First-principles data

We ran GFN1-xTB (tight binding) on WSi5C6 (Pmm2) and found that its density of states within about 0.4 eV of the Fermi level is 0.153 states/eV per atom.
When the Au_Cu defect in CuLaCa2 (P4mm) (on 1 of 8 sublattice sites) is calculated with HSE06, the density of states within about 0.4 eV of the Fermi level is 0.906 states/eV per atom.